Calculated properties

PET-OMat-S (machine-learned potential) gives Hg3Mg4S3Te4 (space group R3m) a frequency of the lowest Γ-point optical mode (negative values denote imaginary frequencies) of 16.02 cm⁻¹.
rev-vdW-DF2 gives elemental chlorine (space group Cmce) (at 3 GPa) a frequency of the lowest Γ-point optical mode (negative values denote imaginary frequencies) of 55.44 cm⁻¹.
PET-OMat-S (machine-learned potential) predicts that SrCo6As2 (space group P4/mmm) has a frequency of the lowest Γ-point optical mode (negative values denote imaginary frequencies) of 91.49 cm⁻¹.
PET-OMAD-S (machine-learned potential) gives Cu3InSb2 (space group Cmcm) a frequency of the lowest Γ-point optical mode (negative values denote imaginary frequencies) of 69.79 cm⁻¹.
r2SCAN gives In2ScAl5N8 (space group Cm) a frequency of the lowest Γ-point optical mode (negative values denote imaginary frequencies) of 97.37 cm⁻¹, a mean high-frequency relative permittivity of 5.118 and a n∞ (orientational average) of 2.262.
SevenNet-0 (machine-learned potential) predicts that GaScO3 (space group Cmcm) has a frequency of the lowest Γ-point optical mode (negative values denote imaginary frequencies) of 98.89 cm⁻¹.
MACE-MPA-0 (machine-learned potential) predicts that BaSnCuSe3 (space group P21/m) has a frequency of the lowest Γ-point optical mode (negative values denote imaginary frequencies) of 36.84 cm⁻¹.
PET-OMAD-S (machine-learned potential) gives V5Pd (space group P4/mmm) a frequency of the lowest Γ-point optical mode (negative values denote imaginary frequencies) of 68.92 cm⁻¹.
SevenNet-l3i5 (machine-learned potential) gives CeCoNiSb2 (space group P4/nmm) a frequency of the lowest Γ-point optical mode (negative values denote imaginary frequencies) of -49.34 cm⁻¹.
EAM (force field) predicts that Mg2PdAl (space group P63/mmc) has a frequency of the lowest Γ-point optical mode (negative values denote imaginary frequencies) of -52.92 cm⁻¹.
r2SCAN gives MoCoSi (space group F-43m) a frequency of the lowest Γ-point optical mode (negative values denote imaginary frequencies) of 263.4 cm⁻¹.
PET-OMat-S (machine-learned potential) predicts that Y4ScP5 (space group I4/m) has a frequency of the lowest Γ-point optical mode (negative values denote imaginary frequencies) of 123.9 cm⁻¹.